δ-Ni2Si(100) slab (cell axes b < a < c) with Ni termination and a CH2CHCH2 adsorbate layer (1.05 nm² cell) was studied in rev-vdW-DF2 (remark: the surface itself rearranges; a forced packing, past saturation), where its Φ at 8.6 adsorbates per nm² equals 4.37 eV and its average net Bader charge on each adsorbate at 8.6 nm^-2 equals -0.43 e.